First-principles data

Calculations on a (001) superlattice of anatase TiO2 and SnO2 (3 and 1 cation planes in turn, stress-free) with LDA (remark: not checked against measurements) yield an energy relative to 0.75 anatase TiO2 + 0.25 rutile SnO2 of 133.0 meV per formula unit.